Crystal; System; Functional; Remark; Ir 4f7/2 core-level binding energy (CLBE, Fermi-level reference, aligned to one measured peak) [eV]; Ir 4f7/2 core-level shift with respect to the substrate line [eV]; Ir 4f7/2 initial-state shift vs. the substrate line [eV]; Core-hole screening contribution to the Ir 4f7/2 BE shift relative to the substrate signal [eV]
adsorbate-free Ir (111) facet; "surface Ir atom (bonded to 9 Ir, and to Si of the adsorbate; level with the adsorbate-free surface's top heavy atom) beside intact adsorbed SiCl4, 0.98 nm⁻² coverage"; r²SCAN ΔSCF on r²SCAN+rVV10 geometries; "its lab check passed, but had no case like this; at best metastable, as a reacted form is lower"; 60.52; -0.28; -0.51; 0.23